| formula | symmetry | case | method | result |
|---|---|---|---|---|
| Cs2MgSi | Cmcm, #63 | - | MACE-MPA-0 (machine-learned potential) | Hill shear modulus 7.65 GPa; modulus of elasticity (Hill average) 19.38 GPa; Voigt-Reuss-Hill Poisson ratio ν_VRH 0.266; polycrystalline longitudinal sound velocity 2.786 km/s; transverse acoustic velocity vT in polycrystalline form 1.572 km/s; Debye characteristic temperature from elastic data 149.0 K |
| In3Ga2N2Sb3 | C2, #5 | - | PET-MAD-S 1.6 (machine-learned potential) | Hill shear modulus 33.10 GPa; modulus of elasticity (Hill average) 85.51 GPa; Voigt-Reuss-Hill Poisson ratio ν_VRH 0.292; polycrystalline longitudinal sound velocity 4.246 km/s; transverse acoustic velocity vT in polycrystalline form 2.303 km/s; Debye characteristic temperature from elastic data 267.7 K |
| Sc8ZrP6 | R-3, #148 | at 1.5 gigapascals | PET-OMAD-S (machine-learned potential) | Hill shear modulus 43.68 GPa; modulus of elasticity (Hill average) 110.8 GPa; C11 136.2 GPa; C12 57.83 GPa; C13 54.99 GPa; C33 114.3 GPa |
| Mo2Ti3Hf2N7 | R3m, #160 | - | PET-OMat-S (machine-learned potential) | Hill shear modulus 114.6 GPa; modulus of elasticity (Hill average) 300.7 GPa; C11 397.9 GPa; C12 176.5 GPa; C13 217.2 GPa; C33 378.2 GPa |
| SnSi4C5 | P3m1 | - | GGA-PBEsol | Hill shear modulus 151.0 GPa; modulus of elasticity (Hill average) 361.3 GPa; C11 424.1 GPa; C12 98.57 GPa; C13 62.58 GPa |
| Mg6SnSiNF | F-43m, #216 | - | PET-MAD-S 1.6 (machine-learned potential) | Hill shear modulus 43.52 GPa; modulus of elasticity (Hill average) 108.4 GPa; C11 131.6 GPa; C12 40.52 GPa; C44 42.22 GPa; Voigt-Reuss-Hill Poisson ratio ν_VRH 0.245 |
| AgRh2CoAl4 | R-3m, #166 | - | MACE-MPA-0 (machine-learned potential) | Hill shear modulus 60.24 GPa; modulus of elasticity (Hill average) 160.8 GPa; C11 273.5 GPa; C12 125.0 GPa; C13 108.3 GPa; C33 237.8 GPa |
| CoPtAs | F-43m, #216 | - | PET-OMat-S (machine-learned potential) | Hill shear modulus 26.48 GPa; modulus of elasticity (Hill average) 75.45 GPa; C11 190.7 GPa; C12 155.0 GPa; C44 34.52 GPa; Voigt-Reuss-Hill Poisson ratio ν_VRH 0.425 |